Calculated properties

Compound; Space group; Case; Theory; Vacancy-induced Δμ_tot [μB]
Bi8K2Se13; C2/m; neutral selenium vacancy; r2SCAN+rVV10; 0.00
Cu3AsS4; Pmn21; neutral copper vacancy; r2SCAN; 0.00
K2CuVSe4; Fddd; neutral Cu vacancy; r2SCAN; 0.00
thorium brannerite (ThTi2O6); -; neutral oxygen vacancy; r2SCAN; 0.00
CuGaGeTe4; I-4; neutral Te vacancy; r2SCAN+rVV10; 0.00
AgY4Se3; R-3m; neutral yttrium vacancy; r2SCAN; 0.00
monocalcium aluminate; P21/m; neutral oxygen vacancy; r2SCAN; 0.00
gadolinium pyrogermanate; P1; neutral oxygen vacancy; r2SCAN; 0.00
Cs2ZrO3; Cmcm; neutral O vacancy; r2SCAN; 0.00
magnesium indium sulfide; P4122; neutral indium vacancy; r2SCAN+rVV10; 0.00
CrGaO3; R-3; neutral oxygen vacancy; r2SCAN+U; 0.00
CaPdIn4; Cmcm; neutral Ca vacancy; r2SCAN; 0.00